BPSG with an atomic ratio B:P:Si = 3:2:14 (modeled as Si<sub>28</sub>B<sub>6</sub>P<sub>4</sub>O<sub>75</sub>), reaction Si-O + H2S → Si-SH + H-O of one molecule with one Si-O bond, one 1.66 Å bond chosen for a low-energy saddle point, first coordination shell 4 O around the attacked Si and 1 P + 1 Si around the leaving O, whose bond angle is 123°
functional: PBE0-D3(BJ) on r²SCAN+rVV10 geometries
remark: barely checked against measurements; the glass is a bond-switching model; other bonds change too; probably about 0.2 eV too low, to judge by coupled cluster on molecules; includes a lasting rearrangement of the glass
energy of the transition state with respect to the separated reactants (free molecule and glass): 0.99 eV

4H-carborundum, Sc substituting for C, 4H, Sc displaced from the h C lattice site like an interstitial adjacent to a vacancy, +3 charge state, 2 unpaired electrons, no free-carrier scattering, defect density 1×10²⁰ /cm³
functional: HSE06 (partly with r²SCAN force constants) + T-matrix and Boltzmann transport
remark: the same calculation in r2SCAN missed its lab check on dopants that give free carriers; leaves out scattering by the defect's spin or reorientation; from a small supercell, whose images affect the defect strongly
mean phonon-defect scattering rate τ⁻¹ at 2 THz from the mass perturbation V<sub>M</sub> alone: 0.10 ns⁻¹
mean phonon-defect scattering rate τ⁻¹ at 3 THz from the mass perturbation V<sub>M</sub> alone: 0.59 ns⁻¹
mean phonon-defect scattering rate τ⁻¹ at 4 THz from the mass perturbation V<sub>M</sub> alone: 2.3 ns⁻¹
mean phonon-defect scattering rate τ⁻¹ at 6 THz from the mass perturbation V<sub>M</sub> alone: 22 ns⁻¹
mean phonon-defect scattering rate τ⁻¹ at 8 THz from the mass perturbation V<sub>M</sub> alone: 92 ns⁻¹
mean phonon-defect scattering rate τ⁻¹ at 12 THz from the mass perturbation V<sub>M</sub> alone: 35 ns⁻¹

reaction HI* → H* + I* on Rh(111) precovered with 1.9 (MeCp) per nm², slab area 1.57 × 10⁻¹⁴ cm² per cell
functional: rev-vdW-DF2
remark: the saddle is mainly another motion than the bond's breaking
d<sub>TS</sub>(I-H), breaking bond: 1.77 angstrom
magnitude of the imaginary frequency at the transition state in the rigid-slab approximation: 437 cm⁻¹
q<sub>ads</sub>(TS), net Bader charge: 0.08 e
zero-point energy correction to the forward activation energy: -0.02 eV

the gas-phase abstraction Sc(Me-amd)3 + H → Sc(CH3NC(CH3)NCH2)(Me-amd)2 + H2, Me-amd: N,N'-dimethylacetamidinate
functional: transition-state theory with Eckart tunneling on r²SCAN-D4//ωB97X-D3(BJ)
remark: not checked against measurements
log10 k<sub>HPL</sub> at 100 °C (k in cm³/molecule/s): -8.7
log10 k<sub>HPL</sub> at 200 °C (k in cm³/molecule/s): -8.8
log10 k<sub>HPL</sub> at 300 °C (k in cm³/molecule/s): -8.9
log10 k<sub>HPL</sub> at 400 °C (k in cm³/molecule/s): -9.0

In-Zn-O in the amorphous phase (In:Zn at. ratio 1:1), O atom (bonded to 4 In at 2.09 to 2.33 Å), sample 7, generated by quenching, no defect introduced
functional: r²SCAN with semicore states
remark: such values missed their lab check; a learned potential made the glass
C_Q(¹⁷O): -1.59 MHz

AlN(0001) with NH<sub>2</sub> and NH<sub>3</sub> coadsorbed in a 3:1 ratio and occupying all top-layer Al sites, band of the wag of NH2 bonded to Al (mixed with the torsion of NH2 bonded to Al; the 3rd highest in wavenumber of 4 such; 3 modes per cell), computational cell 1.0 nm² in area
functional: DFT (PBEsol)
remark: the slab has an unscreened polarization field
ω<sub>harm</sub> (intensity-weighted mean): 610 cm⁻¹

(2×1)-reconstructed Si(100) surface with each dimer atom capped by a single H, band of the Si-C stretch of CH bonded to two C and Si (mixed with the motion of the slab's own bonds; one mode per cell) at the reacting site after the step Si-H* + CoCp2 → Si-C5H5* + CoH(C5H5), computational cell 1.2 nm² in area
functional: DFT (PBEsol)
remark: not checked against measurements; the product may have lower forms; less sure, as it couples to atoms that were held; rough, from few k-points
infrared band strength per cell, summed over the two in-plane axes: 21 km/mol

wurtzite GaN (P63mc), Fe on Ga's site next to Zn on Ga's site, charge -1, spin 5/2, about Cs symmetry, nucleus: N with 2 Ga at 1.91 Å, 1 Fe at 1.92 Å and 1 Zn at 2.03 Å, 1.92 Å from the atom with the most spin
functional: DD-PBE0 on HSE06 geometries
remark: the sign means little, as η is near 1
¹⁴N nuclear quadrupole coupling constant: 0.72 MHz

gas-phase dissociative ionization WF<sub>6</sub>(thf) + e⁻ → WF<sub>5</sub>(thf) + F⁺ + 2 e⁻, thf: tetrahydrofuran
functional: ωB97M-V//ωB97X-D3(BJ)
remark: not checked against measurements
minimum energy thermochemically required for the reaction at 0 K: 21.11 eV

bilayer of GaSe-type Ga2SSe (Se-Ga-Ga-S from the bottom) on SnS2 sliding from AbC AbbA to AbC BccB stacking, stacking sequence read from the bottom up, capital letters denote anions, lattice-matched by strain
functional: rev-vdW-DF2
remark: not checked against measurements
lattice constant: 3.685 angstrom
change in the electrostatic potential step (top vacuum minus bottom vacuum): 4.0 mV
switchable P_2D (half the absolute change in vertical dipole per area): 0.018 pC/m

amorphous SiO<sub>2</sub> surface model (OH coverage = 4.1 nm⁻²), band of the antisymmetric deformation of CH3 bonded to C (mixed with the bend of CH bonded to two C and Ru; 3 modes per cell) at the reacting site before the step O-H* + O-Ru(EtCp)* → (O)2Ru* + EtCpH (earlier: Ru(EtCp)(dmpd) binds at O-H and loses dmpd as Hdmpd; dmpd = 2,4-dimethylpentadienyl), computational cell 1.5 nm² in area
functional: r²SCAN+rVV10
remark: such values missed their lab check in r2SCAN+rVV10; one small patch, and a learned potential made the glass
ω<sub>harm</sub> (intensity-weighted mean): 1490 cm⁻¹
harmonic wavenumber with deuterium substituted for hydrogen: 1246 cm⁻¹

amorphous-phase In<sub>2</sub>O<sub>3</sub>, In atom (bonded to 5 O at 2.05 to 2.23 Å), sample 7, generated by quenching, no defect introduced
functional: r²SCAN with semicore states
remark: such values missed their lab check, which had only other elements; a learned potential made the glass
¹¹⁵In C_Q: 330 MHz